Calculated properties

Q: What does r2SCAN+rVV10//rev-vdW-DF2 give for the reaction AlH2Cl* → AlHCl* + H* on Al/Cu-terminated η2-CuAl(001) (axes b < c < a) (remark: the same calculation in rev-vdW-DF2 missed its lab check)?
A: The reaction barrier measured from the adsorbed reactant is 0.75 eV and the transition-state energy relative to the gas-phase reactant is -1.59 eV.

Q: What does rev-vdW-DF2 give for HCl* → Cl* + H* on Cl-precovered Rh(211) (5.6 Cl atoms/nm²) (1.07 nm² of surface per periodic cell) (remark: this method missed its lab check on clean surfaces' barriers)?
A: The reaction barrier measured from the adsorbed reactant is 0.08 eV and the reverse reaction barrier with respect to separately adsorbed products is 0.61 eV.